First-principles data

Formula, Space group, Case, Theory, Calculated band gap [eV]
SSbSe, #12, -, optB88-vdW, 0.68
Cl12InK4Ta, #166, -3% biaxial strain in the (0001) plane, HSE06@PBE, 2.94
CGe2Si2Ta, #156, on the lattice of PbSi2CGe2, RPBE, 0.00
Ga3AlB2N6, Cm, at 12 GPa, DFT-PBEsol, 3.02